Calculations on Rh incorporated on the Hf sublattice (Rh(Hf)) in monoclinic HfO2 (P2_1/c) (charge +1, spin 1, about C1 symmetry) with r2SCAN on HSE06 geometries yield a total spin population on the Hf atoms of 0.00 electrons, a total spin population on the O atoms of 0.91 electrons and a total spin population on the Rh atoms of 1.08 electrons.